Computed values

Formula; Space group; System; Method; Remark; Engineering tensile strain at the peak stress [%]
Ag; Fm-3m; tensile loading in the [100] direction, uniaxial stress state; r²SCAN; "not checked against measurements; in r2SCAN an instability sets in before the peak"; 35